Relaxed structures from a DFT study of these cases:
- a Ga dangling bond (backed by three N) with added F near the interface of Si3N4 on GaN(1-100)
- a Ga dangling bond (backed by three N) near the interface of Si3N4 on GaN(1-100)

They can include metastable forms and reference structures, such as a clean host or a free molecule. Learned potentials proposed many of the starting structures, and made any amorphous part.

A periodic cell (FGa80H17N150Si50), relaxed in r2SCAN:
298
Lattice="12.7344 0 0 0 10.3688 0 -0.7444 -0.0573 24.4299" pbc="T T T"
Ga 4.684 2.422 0.451
Ga 10.943 2.443 0.522
Ga 7.787 2.591 0.451
N 4.556 4.467 0.533
N 1.424 9.609 0.62
Ga 1.466 2.531 0.662
N 1.291 4.576 0.699
N 7.692 4.605 0.705
N 10.844 9.692 0.691
N 10.828 4.46 0.754
Ga 1.276 7.689 0.912
Ga 4.553 7.749 0.934
Ga 10.835 7.728 0.934
N 4.736 9.69 0.86
Ga 7.713 7.714 0.967
N 7.769 9.653 0.982
N 9.341 1.952 1.542
Ga 12.539 10.338 1.519
N 3.095 1.932 1.603
N 12.542 1.923 1.558
N 6.254 1.991 1.581
Ga 2.95 5.135 1.579
Ga 3.031 10.341 1.64
Ga 9.356 0.014 1.736
Ga 6.102 5.126 1.689
Ga 9.278 5.138 1.744
Ga 12.442 5.145 1.697
Ga 6.22 0.056 1.796
N 2.912 7.087 1.758
N 6.102 7.063 1.842
N 9.282 7.077 1.882
N 12.414 7.104 1.853
Ga 12.52 2.545 3.435
Ga 3.023 2.563 3.447
Ga 9.339 2.56 3.443
N 2.968 4.517 3.445
N 12.525 9.723 3.423
Ga 6.181 2.574 3.455
N 6.126 4.512 3.516
N 12.49 4.496 3.518
N 2.976 9.701 3.475
N 9.304 4.499 3.553
Ga 2.936 7.739 3.572
Ga 6.127 7.753 3.623
Ga 9.31 7.755 3.65
Ga 12.477 7.765 3.622
N 6.166 9.715 3.589
N 9.354 9.718 3.554
N 1.399 1.937 4.37
N 4.591 1.935 4.413
N 7.76 1.937 4.412
N 10.935 1.931 4.393
Ga 1.37 5.145 4.406
Ga 4.533 5.159 4.434
Ga 1.376 10.353 4.379
Ga 4.552 10.353 4.441
Ga 10.962 10.352 4.421
Ga 7.761 -0.011 4.469
Ga 10.909 5.147 4.464
Ga 7.715 5.158 4.465
N 1.351 7.103 4.487
N 4.521 7.112 4.501
N 7.71 7.108 4.532
N 10.901 7.103 4.537
Ga 1.386 2.567 6.234
N 1.376 9.708 6.227
Ga 4.572 2.577 6.262
Ga 7.747 2.573 6.269
Ga 10.933 2.562 6.258
N 1.379 4.519 6.257
N 4.55 4.527 6.276
N 7.721 4.52 6.296
N 10.91 4.511 6.299
Ga 1.362 7.748 6.307
Ga 10.905 7.747 6.346
Ga 4.538 7.757 6.325
Ga 7.718 7.754 6.345
N 4.544 9.712 6.269
N 7.747 9.708 6.283
N 10.95 9.705 6.262
Ga 2.952 -0.014 7.171
Ga 6.145 -0.008 7.166
N -0.198 1.927 7.186
N 2.973 1.94 7.186
N 6.155 1.946 7.211
N 9.344 1.931 7.194
Ga -0.216 5.144 7.197
Ga 9.312 5.148 7.229
Ga 2.963 5.16 7.207
Ga 6.136 5.165 7.226
N 2.946 7.114 7.231
N 9.305 7.101 7.249
N 12.507 7.1 7.225
Ga -0.194 10.343 7.179
Ga 9.347 10.347 7.163
N 6.125 7.119 7.253
Ga -0.192 2.55 9.047
Ga 2.982 2.592 9.034
N -0.212 4.499 9.033
Ga -0.247 7.736 9.047
N -0.182 9.694 9.018
N 2.966 9.714 9.003
N 6.145 9.728 8.977
N 9.332 9.687 8.971
Ga 6.161 2.598 9.069
Ga 9.34 2.564 9.051
N 2.981 4.54 9.055
N 6.143 4.542 9.065
N 9.294 4.511 9.07
Ga 9.281 7.732 9.078
Ga 2.948 7.758 9.056
Ga 6.13 7.774 9.084
Ga 4.566 0.038 9.877
Ga 7.748 -0.008 9.869
N 10.886 7.058 9.947
Ga 10.918 10.32 9.864
N 1.417 1.921 9.994
N 10.948 1.899 9.965
N 4.552 1.996 10.011
N 7.757 1.952 9.997
Ga 1.374 5.14 9.966
Ga 10.912 5.101 9.96
Ga 4.574 5.179 10.02
Ga 7.708 5.157 10.049
N 1.34 7.101 9.962
N 4.531 7.132 9.991
Ga 1.412 10.336 9.963
N 7.698 7.11 10.051
N 10.932 9.622 11.641
N 7.75 9.683 11.633
N 4.609 9.781 11.651
Ga 10.965 2.48 11.84
Ga 1.457 2.55 11.845
N 10.919 4.424 11.769
N 1.393 4.495 11.79
Ga 1.282 7.731 11.771
Ga 10.825 7.668 11.76
Ga 4.485 7.824 11.792
N 1.45 9.688 11.834
Ga 7.803 2.598 11.873
Ga 4.562 2.674 11.879
N 4.604 4.622 11.886
N 7.661 4.556 11.908
Ga 7.65 7.763 11.905
Ga -0.218 10.325 12.531
Ga 6.222 0.053 12.551
Ga 9.346 10.174 12.603
N 6.17 1.973 12.653
N -0.347 7.041 12.706
N 2.846 7.108 12.715
Ga 3.145 -0.029 12.791
N 9.377 1.742 12.771
N -0.094 1.845 12.753
Ga 9.336 4.94 12.806
Ga -0.231 5.028 12.751
Ga 2.939 5.171 12.773
N 9.303 6.933 12.821
N 6.007 7.366 12.943
N 3.028 1.931 12.979
Ga 6.122 5.29 13.045
H 6.167 2.151 13.66
F 11.766 9.376 13.987
N 3.859 9.158 14.159
N 8.941 9.2 14.181
Si -0.347 7.711 14.327
Si 2.691 7.976 14.251
N 9.284 3.859 14.367
N -0.211 4.073 14.355
N 3.159 4.345 14.417
Si 5.466 8.551 14.369
N 6.37 9.972 14.377
Si 9.676 2.149 14.529
Si -0.168 2.373 14.507
Si 9.163 7.546 14.473
Si 2.892 2.661 14.657
N 1.132 8.531 14.666
N 6.006 4.982 14.988
N 11.179 1.705 15.079
Si 7.875 10.066 15.187
N 10.759 7.709 15.281
N 1.399 2.15 15.403
N 0.142 6.425 15.386
Si 4.467 4.406 15.525
N 8.387 6.297 15.483
N 8.555 1.239 15.621
N 2.858 7.072 15.681
H 10.683 8.637 15.703
N 4.269 2.641 15.801
Si 9.166 4.648 15.844
Si -0.354 4.889 15.816
N 5.567 7.564 15.763
Si 6.733 6.276 16.042
H 10.846 7.036 16.039
Si 1.265 7.442 16.089
H 7.326 3.5 16.452
N 10.766 4.907 16.482
N 7.733 9.023 16.526
Si 4.177 7.093 16.692
H 6.767 8.734 16.661
N 2.24 0.099 16.895
N 8.245 3.557 16.892
N 4.267 5.353 16.991
Si 1.618 1.745 17.123
H 1.602 4.888 17.091
N 0.639 4.583 17.217
Si 8.657 1.872 17.277
Si 4.423 2.23 17.467
N 0.813 8.005 17.582
H 9.918 9.762 17.595
Si 1.049 9.711 17.849
N 6.611 6.24 17.899
Si 8.538 9.458 17.95
N 12.059 9.931 17.948
N 4.789 0.59 18.026
N 2.848 2.516 18.133
Si 10.857 5.347 18.114
N 3.837 8.086 18.072
Si 3.436 9.836 18.099
N 0.238 2.017 18.244
N 5.624 3.276 18.235
N 7.742 0.648 18.299
N 10.098 2.115 18.268
Si 5.372 5.075 18.257
N 10.91 7.039 18.316
Si 12.102 8.202 18.488
Si 11.506 1.052 18.672
Si 0.377 3.722 18.69
H 2.328 6.194 18.873
Si 6.214 0.263 19.026
N 9.332 5.133 18.969
N 8.457 8.067 18.96
N 11.577 4.221 19.213
N 2.096 9.847 19.24
Si 6.856 7.497 19.278
Si 9.962 3.515 19.396
Si 9.538 6.837 19.395
Si 3.42 6.995 19.416
N 6.036 8.992 19.409
N 4.761 5.844 19.709
Si 5.798 2.762 19.903
Si 2.756 2.883 19.852
N 1.568 4.172 19.904
H 7.508 4.348 19.888
N -0.136 8.351 20.097
H 5.322 8.92 20.129
N 11.05 0.455 20.346
N 6.022 1.167 20.507
N 4.314 3.259 20.5
Si 1.492 8.932 20.524
N 6.959 3.837 20.584
N 2.833 7.837 20.819
N 9.454 2.832 20.924
H 12.081 3.341 20.934
N 2.11 1.815 21
N 9.976 6.883 21.014
N 6.885 7.21 21.006
Si 4.778 4.79 21.115
H 10.694 6.182 21.219
Si 11.876 9.509 21.164
H 7.036 6.254 21.292
H 2.766 1.141 21.37
Si 10.621 1.704 21.542
N -0.637 2.534 21.547
Si 1.745 4.98 21.457
N 0.697 9.791 21.807
Si 8.029 3.233 21.874
N 3.346 5.204 21.878
Si 0.953 2.32 22.151
Si 5.89 1.006 22.295
N 1.157 6.392 22.354
Si 9.785 7.827 22.389
Si 6.935 8.26 22.442
H 11.559 3.899 22.464
Si 2.618 7.451 22.506
N 10.98 9.06 22.531
N 8.512 9.03 22.641
N 1.209 3.919 22.658
N 5.576 4.84 22.691
N 5.738 9.581 22.669
N 7.121 2.101 22.904
N 8.445 4.604 22.857
N 11.446 4.843 22.859
N 2.683 9.181 23.114
N 10.141 1.323 23.189
N 4.431 1.254 23.304
Si 0.325 5.196 23.423
Si 4.067 5.286 23.432
Si 9.832 10.023 23.382
Si 1.211 10.081 23.385
Si 6.988 5.33 23.527
Si 4.183 9.921 23.533
N 1.017 1.391 23.565
Si 9.949 5.158 23.58
N 9.893 6.821 23.737
N 3.74 6.919 23.684
N 6.891 7.028 23.652
H 0.019 6.81 24.09
H 6.967 9.854 24.426

A periodic cell (FGa80H17N150Si50, charge +1, net moment 1 μB), relaxed in r2SCAN:
298
Lattice="12.7344 0 0 0 10.3688 0 -0.7444 -0.0573 24.4299" pbc="T T T"
H 7.717 9.907 0.001
Ga 4.687 2.419 0.455
Ga 10.947 2.439 0.531
Ga 7.79 2.587 0.457
N 4.558 4.463 0.534
N 1.427 9.604 0.618
Ga 1.469 2.526 0.665
N 1.294 4.57 0.7
N 7.694 4.6 0.708
N 10.847 9.687 0.695
N 10.831 4.455 0.757
Ga 1.278 7.684 0.914
Ga 4.556 7.745 0.936
Ga 10.838 7.723 0.938
N 4.738 9.685 0.86
Ga 7.715 7.709 0.973
N 7.773 9.648 0.986
N 9.344 1.945 1.546
Ga 12.543 10.332 1.52
N 3.098 1.925 1.604
N 12.546 1.916 1.56
N 6.256 1.985 1.583
Ga 2.953 5.129 1.58
Ga 3.034 10.335 1.64
Ga 9.36 0.008 1.739
Ga 6.104 5.12 1.692
Ga 9.28 5.131 1.746
Ga 12.446 5.139 1.699
Ga 6.223 0.05 1.798
N 2.914 7.08 1.756
N 6.104 7.056 1.844
N 9.285 7.07 1.884
N 12.418 7.097 1.853
Ga 12.524 2.538 3.436
Ga 3.026 2.556 3.447
Ga 9.342 2.552 3.445
N 2.971 4.509 3.446
N 12.53 9.714 3.424
Ga 6.184 2.566 3.456
N 6.129 4.504 3.518
N 12.493 4.488 3.52
N 2.98 9.693 3.476
N 9.308 4.49 3.556
Ga 2.939 7.731 3.57
Ga 6.13 7.745 3.622
Ga 12.481 7.757 3.622
N 6.17 9.707 3.59
N 9.359 9.709 3.557
Ga 9.314 7.747 3.65
N 1.403 1.928 4.373
N 4.595 1.926 4.415
N 7.764 1.927 4.415
N 10.939 1.922 4.396
Ga 1.373 5.137 4.405
Ga 4.535 5.15 4.432
Ga 1.38 10.345 4.376
Ga 4.555 10.344 4.439
Ga 10.967 10.344 4.42
Ga 7.718 5.149 4.463
Ga 10.913 5.139 4.462
N 1.354 7.094 4.486
N 4.523 7.102 4.499
N 7.714 7.098 4.531
N 10.905 7.093 4.537
Ga 7.765 10.349 4.468
Ga 1.39 2.558 6.232
N 1.38 9.698 6.227
Ga 4.575 2.567 6.26
Ga 7.752 2.562 6.266
Ga 10.938 2.552 6.255
N 1.382 4.509 6.26
N 4.552 4.516 6.277
N 7.725 4.508 6.297
N 10.915 4.5 6.301
Ga 1.366 7.739 6.302
Ga 4.54 7.747 6.317
Ga 7.722 7.744 6.338
Ga 10.91 7.736 6.342
N 4.55 9.702 6.27
N 7.753 9.697 6.285
N 10.956 9.695 6.264
N -0.194 1.917 7.19
N 2.976 1.931 7.19
N 6.16 1.934 7.213
N 9.348 1.919 7.198
Ga -0.212 5.135 7.193
Ga 9.315 5.137 7.222
Ga 2.965 5.15 7.204
Ga 6.138 5.154 7.219
N 2.95 7.103 7.228
N 6.127 7.107 7.245
N 9.309 7.089 7.245
N 12.512 7.09 7.225
Ga -0.188 10.333 7.175
Ga 2.957 10.345 7.165
Ga 6.152 10.35 7.16
Ga 9.354 10.336 7.157
Ga -0.186 2.542 9.042
Ga 2.985 2.584 9.031
Ga 9.346 2.553 9.044
N -0.208 4.49 9.037
Ga -0.239 7.726 9.041
Ga 2.95 7.748 9.044
N -0.174 9.685 9.021
N 2.973 9.705 9.001
N 6.157 9.717 8.979
N 9.344 9.675 8.972
Ga 6.164 2.585 9.062
N 2.981 4.53 9.06
N 6.144 4.527 9.063
N 9.297 4.498 9.07
Ga 9.287 7.72 9.065
Ga 6.129 7.761 9.065
Ga 4.571 0.028 9.863
Ga 10.915 5.095 9.948
N 10.889 7.05 9.941
Ga 7.763 10.344 9.859
Ga 10.931 10.305 9.863
N 1.419 1.914 10.002
N 7.764 1.935 10.002
N 10.953 1.886 9.974
N 4.556 1.985 10.013
Ga 1.376 5.134 9.966
Ga 7.709 5.142 10.035
Ga 4.576 5.166 10.013
N 1.347 7.094 9.96
N 4.534 7.119 9.981
N 7.695 7.094 10.03
Ga 1.42 10.329 9.956
N 7.775 9.665 11.637
N 4.624 9.768 11.64
Ga 10.827 7.652 11.75
N 10.948 9.609 11.651
Ga 1.463 2.548 11.841
Ga 10.978 2.483 11.824
N 10.918 4.421 11.769
N 1.39 4.493 11.803
Ga 1.29 7.728 11.764
Ga 4.482 7.809 11.771
N 1.468 9.688 11.83
Ga 7.795 2.587 11.856
Ga 4.565 2.665 11.87
N 7.658 4.535 11.906
N 4.605 4.611 11.886
Ga 7.642 7.734 11.867
Ga 6.234 0.039 12.513
Ga -0.192 10.303 12.546
Ga 9.37 10.159 12.589
N 6.174 1.952 12.659
Ga -0.236 5.038 12.749
N -0.335 7.049 12.687
N 2.857 7.112 12.714
N 9.392 1.728 12.796
N -0.094 1.843 12.777
Ga 9.331 4.937 12.785
Ga 2.943 5.171 12.775
N 9.26 6.928 12.774
Ga 3.16 10.333 12.775
N 6.005 7.346 12.927
N 3.034 1.922 12.981
Ga 6.117 5.269 13.043
H 6.166 2.141 13.664
F 11.777 9.557 14.06
Si 2.693 7.991 14.245
N 3.892 9.16 14.156
N 8.922 9.161 14.199
Si -0.372 7.676 14.33
Si 5.481 8.488 14.337
N 6.458 9.889 14.325
N 9.302 3.867 14.376
N -0.285 4.074 14.361
N 3.158 4.34 14.421
Si 9.603 2.182 14.516
Si -0.089 2.409 14.488
Si 9.213 7.455 14.455
N 1.117 8.524 14.638
Si 2.913 2.654 14.653
N 6.008 4.969 14.988
N 11.187 1.771 15.123
N 10.778 7.569 15.06
Si 7.89 10.055 15.246
N 1.406 2.15 15.405
N 0.169 6.412 15.396
Si 4.466 4.405 15.529
N 8.384 6.281 15.494
H 11.211 0.872 15.592
N 8.619 1.209 15.646
N 2.863 7.099 15.679
N 4.278 2.635 15.801
Si -0.373 4.9 15.837
N 5.577 7.551 15.758
Si 9.174 4.655 15.868
Si 6.731 6.259 16.051
H 10.822 7.373 16.056
Si 1.266 7.463 16.083
H 7.312 3.494 16.481
N 10.765 4.861 16.509
N 7.707 9.044 16.576
Si 4.179 7.098 16.693
H 6.748 8.72 16.682
N 2.242 0.113 16.896
N 8.247 3.537 16.889
N 4.267 5.357 16.988
Si 1.629 1.755 17.149
H 1.592 4.909 17.097
N 0.639 4.573 17.217
Si 8.664 1.877 17.336
Si 4.431 2.231 17.474
N 0.806 8.025 17.571
H 9.913 9.764 17.616
N 6.613 6.234 17.898
Si 1.051 9.723 17.853
N 12.058 9.959 17.938
N 4.796 0.59 18.021
Si 8.54 9.461 17.992
N 2.858 2.526 18.139
Si 10.859 5.355 18.12
N 3.843 8.092 18.069
Si 3.44 9.839 18.1
N 5.631 3.279 18.235
N 7.747 0.663 18.324
N 0.243 2.029 18.256
N 10.116 2.124 18.285
Si 5.369 5.076 18.261
N 10.9 7.052 18.295
Si 12.091 8.217 18.473
Si 11.52 1.057 18.715
Si 0.381 3.736 18.706
H 2.334 6.2 18.859
Si 6.207 0.266 19.041
N 9.332 5.137 18.974
N 8.453 8.064 18.979
N 11.585 4.243 19.232
N 2.1 9.852 19.238
Si 6.85 7.492 19.293
Si 9.977 3.533 19.423
Si 9.542 6.841 19.403
Si 3.421 7 19.416
N 6.035 8.994 19.416
N 4.765 5.853 19.71
Si 5.805 2.768 19.91
Si 2.764 2.894 19.863
N 1.578 4.182 19.905
H 7.52 4.349 19.892
N -0.138 8.363 20.079
H 5.338 8.927 20.155
N 11.05 0.451 20.359
N 6.015 1.17 20.513
N 4.322 3.271 20.497
Si 1.492 8.934 20.522
N 6.971 3.834 20.585
N 2.831 7.837 20.815
N 9.464 2.837 20.936
N 2.124 1.819 21.006
H 12.082 3.368 20.966
N 9.993 6.886 21.015
N 6.884 7.208 21.015
Si 4.78 4.799 21.121
H 10.708 6.182 21.224
Si 11.877 9.501 21.171
H 7.031 6.252 21.303
H 2.797 1.17 21.393
N -0.625 2.528 21.532
Si 1.746 4.987 21.464
Si 10.63 1.707 21.556
N 0.698 9.787 21.805
Si 8.033 3.233 21.883
N 3.348 5.208 21.881
Si 0.961 2.322 22.153
Si 5.892 1.006 22.305
N 1.157 6.397 22.355
Si 9.789 7.824 22.395
H 11.559 3.895 22.482
Si 2.621 7.453 22.508
Si 6.939 8.26 22.452
N 10.985 9.056 22.538
N 8.517 9.029 22.643
N 1.208 3.923 22.658
N 5.579 4.842 22.692
N 5.741 9.581 22.671
N 7.125 2.099 22.908
N 8.447 4.604 22.861
N 11.447 4.842 22.861
N 2.687 9.182 23.11
N 10.148 1.32 23.195
N 4.432 1.253 23.306
Si 0.326 5.2 23.43
Si 4.07 5.287 23.437
Si 9.837 10.02 23.388
Si 1.214 10.079 23.385
Si 6.991 5.329 23.533
Si 4.185 9.918 23.535
N 1.021 1.389 23.564
Si 9.951 5.155 23.586
N 9.895 6.818 23.74
N 3.743 6.92 23.684
N 6.894 7.026 23.658
H 0.013 6.796 24.097

A periodic cell (FGa80H17N150Si50, charge +1, net moment 1 μB), relaxed in r2SCAN:
298
Lattice="12.7344 0 0 0 10.3688 0 -0.7444 -0.0573 24.4299" pbc="T T T"
H 7.714 9.91 -0.002
Ga 4.684 2.421 0.451
Ga 10.944 2.442 0.527
Ga 7.787 2.589 0.454
N 4.556 4.465 0.532
N 1.423 9.606 0.617
Ga 1.466 2.529 0.663
N 1.291 4.573 0.698
N 7.692 4.603 0.706
N 10.844 9.69 0.693
N 10.828 4.457 0.756
Ga 1.275 7.687 0.913
Ga 4.553 7.747 0.933
Ga 10.835 7.726 0.937
N 4.736 9.688 0.858
Ga 7.712 7.712 0.969
N 7.769 9.65 0.983
N 9.341 1.948 1.543
Ga 12.54 10.335 1.519
N 3.095 1.928 1.602
N 12.543 1.919 1.559
N 6.253 1.988 1.58
Ga 2.95 5.132 1.578
Ga 3.031 10.337 1.638
Ga 9.356 0.011 1.737
Ga 6.102 5.123 1.69
Ga 9.277 5.135 1.745
Ga 12.443 5.142 1.698
Ga 6.22 0.053 1.796
N 2.912 7.083 1.755
N 6.102 7.059 1.842
N 9.282 7.073 1.882
N 12.415 7.1 1.853
Ga 12.52 2.542 3.435
Ga 3.022 2.56 3.445
Ga 9.338 2.556 3.442
N 2.967 4.513 3.445
N 12.525 9.718 3.423
Ga 6.18 2.57 3.454
N 6.125 4.508 3.516
N 12.49 4.492 3.519
N 2.976 9.697 3.474
N 9.304 4.495 3.554
Ga 2.936 7.734 3.57
Ga 6.126 7.749 3.621
Ga 9.309 7.752 3.649
Ga 12.477 7.761 3.621
N 6.165 9.711 3.588
N 9.354 9.713 3.555
N 1.399 1.932 4.371
N 4.59 1.93 4.413
N 7.76 1.933 4.413
N 10.935 1.927 4.395
Ga 1.369 5.141 4.404
Ga 4.531 5.154 4.431
Ga 1.376 10.349 4.375
Ga 4.551 10.349 4.437
Ga 10.962 10.348 4.418
Ga 10.908 5.143 4.461
Ga 7.714 5.154 4.462
N 1.351 7.098 4.487
N 4.52 7.107 4.5
N 7.71 7.103 4.532
N 10.901 7.098 4.537
Ga 7.76 10.354 4.466
Ga 1.385 2.562 6.231
N 1.375 9.703 6.227
Ga 4.57 2.572 6.258
Ga 7.747 2.569 6.265
Ga 10.933 2.558 6.254
N 1.377 4.514 6.26
N 4.547 4.522 6.277
N 7.72 4.515 6.297
N 10.91 4.506 6.301
Ga 1.362 7.744 6.303
Ga 10.904 7.742 6.342
Ga 4.537 7.753 6.32
Ga 7.716 7.75 6.34
N 4.543 9.708 6.268
N 7.747 9.704 6.283
N 10.949 9.7 6.263
Ga 6.144 -0.013 7.159
N -0.199 1.922 7.19
N 2.971 1.936 7.189
N 6.154 1.941 7.21
N 9.344 1.926 7.196
Ga -0.217 5.14 7.193
Ga 9.31 5.144 7.222
Ga 2.96 5.156 7.205
Ga 6.133 5.161 7.219
N 2.945 7.109 7.231
N 9.303 7.096 7.249
N 12.507 7.095 7.226
Ga -0.194 10.338 7.173
Ga 2.952 10.35 7.165
Ga 9.347 10.342 7.157
N 6.124 7.115 7.251
Ga -0.193 2.547 9.041
Ga 2.981 2.588 9.029
Ga 9.339 2.562 9.042
N -0.215 4.494 9.037
Ga -0.247 7.731 9.041
Ga 2.948 7.753 9.049
N -0.183 9.69 9.02
N 2.968 9.71 9.002
N 6.146 9.725 8.976
N 9.332 9.684 8.972
Ga 6.158 2.595 9.058
N 2.976 4.535 9.062
N 6.139 4.538 9.064
N 9.292 4.507 9.071
Ga 9.279 7.729 9.069
Ga 6.127 7.771 9.075
Ga 4.566 0.034 9.87
Ga 7.747 -0.012 9.86
Ga 10.909 5.1 9.949
N 10.884 7.055 9.947
Ga 10.919 10.315 9.857
N 1.413 1.917 10.002
N 7.757 1.948 9.995
N 10.948 1.895 9.974
N 4.551 1.992 10.009
Ga 1.37 5.135 9.965
Ga 4.571 5.177 10.015
Ga 7.703 5.157 10.035
N 1.339 7.095 9.962
N 4.53 7.128 9.99
N 7.696 7.108 10.048
Ga 1.414 10.331 9.951
N 10.932 9.622 11.646
N 7.75 9.684 11.631
N 4.613 9.778 11.647
Ga 10.817 7.669 11.749
Ga 1.463 2.542 11.84
Ga 10.964 2.481 11.83
Ga 7.787 2.602 11.848
N 10.911 4.422 11.773
N 1.38 4.49 11.807
Ga 1.29 7.727 11.762
Ga 4.487 7.821 11.785
N 1.459 9.683 11.828
Ga 4.565 2.673 11.866
N 4.601 4.62 11.886
N 7.654 4.555 11.903
Ga 7.64 7.762 11.893
Ga 6.221 0.052 12.545
Ga -0.207 10.296 12.513
Ga 9.341 10.164 12.594
N 6.17 1.972 12.651
Ga -0.246 5.038 12.737
N -0.356 7.053 12.703
N 2.846 7.106 12.715
N 9.378 1.742 12.783
N -0.095 1.822 12.778
Ga 9.321 4.957 12.783
Ga 2.94 5.169 12.775
N 9.299 6.937 12.819
Ga 3.152 10.335 12.782
N 6.006 7.369 12.943
N 3.032 1.926 12.977
Ga 6.113 5.294 13.045
H 6.162 2.155 13.657
F 11.775 9.473 14.038
Si 2.692 7.977 14.248
N 3.857 9.163 14.16
N 8.958 9.202 14.185
Si -0.341 7.704 14.326
N 9.255 3.891 14.368
N -0.26 4.059 14.363
N 3.157 4.34 14.422
Si 5.464 8.555 14.368
N 6.377 9.975 14.374
Si 9.575 2.204 14.501
Si -0.07 2.38 14.482
Si 9.167 7.545 14.47
Si 2.924 2.652 14.65
N 1.127 8.525 14.663
N 6.008 4.988 14.99
N 11.156 1.974 15.139
Si 7.879 10.054 15.182
N 10.775 7.71 15.27
N 1.416 2.14 15.401
N 0.156 6.399 15.364
Si 4.469 4.411 15.529
N 8.387 6.308 15.493
N 8.609 1.222 15.619
N 2.859 7.071 15.676
H 10.69 8.632 15.703
N 4.282 2.64 15.8
Si -0.365 4.887 15.841
N 5.564 7.571 15.763
Si 9.149 4.669 15.863
Si 6.726 6.285 16.047
H 10.861 7.034 16.028
Si 1.267 7.43 16.086
H 7.31 3.502 16.489
N 10.756 4.918 16.483
N 7.734 9.027 16.526
Si 4.175 7.096 16.694
H 6.765 8.747 16.663
N 2.238 0.101 16.892
N 8.248 3.545 16.89
N 4.265 5.355 16.992
Si 1.628 1.741 17.148
H 1.604 4.875 17.083
N 0.641 4.57 17.215
Si 8.668 1.871 17.303
Si 4.431 2.23 17.47
N 0.798 8 17.568
H 9.916 9.761 17.596
Si 1.049 9.704 17.845
N 6.611 6.241 17.894
N 12.056 9.937 17.936
N 4.79 0.59 18.022
Si 8.537 9.455 17.954
N 2.855 2.52 18.133
Si 10.848 5.355 18.122
N 3.833 8.087 18.07
Si 3.437 9.835 18.1
N 0.241 2.018 18.249
N 5.632 3.279 18.231
N 7.742 0.65 18.291
N 10.108 2.116 18.275
Si 5.372 5.076 18.259
N 10.899 7.047 18.311
Si 12.095 8.204 18.489
Si 11.513 1.047 18.695
Si 0.378 3.724 18.702
H 2.331 6.194 18.873
Si 6.211 0.265 19.029
N 9.326 5.135 18.971
N 8.45 8.067 18.96
N 11.577 4.231 19.21
N 2.092 9.843 19.232
Si 6.848 7.497 19.285
Si 9.967 3.521 19.41
Si 9.532 6.842 19.404
Si 3.42 6.997 19.421
N 6.032 8.994 19.407
N 4.767 5.851 19.71
Si 5.807 2.766 19.905
Si 2.763 2.888 19.86
N 1.572 4.174 19.902
H 7.516 4.353 19.892
N -0.135 8.354 20.09
H 5.332 8.929 20.144
N 11.049 0.447 20.349
N 6.026 1.169 20.505
N 4.322 3.265 20.492
Si 1.493 8.935 20.526
N 6.967 3.837 20.584
N 2.834 7.84 20.818
N 9.459 2.834 20.929
N 2.125 1.816 21.007
H 12.077 3.369 20.962
N 9.98 6.885 21.016
N 6.888 7.212 21.008
Si 4.78 4.793 21.118
H 10.696 6.183 21.222
Si 11.876 9.502 21.169
H 7.024 6.255 21.296
H 2.805 1.181 21.406
Si 10.627 1.704 21.547
N -0.628 2.527 21.523
Si 1.744 4.984 21.461
N 0.696 9.791 21.805
Si 8.031 3.233 21.88
N 3.347 5.2 21.877
Si 0.957 2.321 22.149
Si 5.892 1.006 22.299
N 1.157 6.396 22.352
Si 9.784 7.826 22.395
Si 6.937 8.262 22.447
H 11.554 3.896 22.479
Si 2.618 7.455 22.509
N 10.982 9.056 22.536
N 8.513 9.031 22.642
N 1.202 3.922 22.654
N 5.578 4.842 22.69
N 5.738 9.582 22.666
N 7.123 2.1 22.905
N 8.446 4.604 22.858
N 11.444 4.844 22.858
N 2.683 9.183 23.111
N 10.147 1.322 23.189
N 4.43 1.255 23.3
Si 0.323 5.2 23.426
Si 4.067 5.286 23.433
Si 9.835 10.022 23.386
Si 1.21 10.082 23.385
Si 6.989 5.329 23.53
Si 4.183 9.92 23.532
N 1.016 1.392 23.563
Si 9.948 5.156 23.584
N 9.893 6.819 23.739
N 3.74 6.919 23.682
N 6.892 7.027 23.653
H 0.012 6.799 24.095
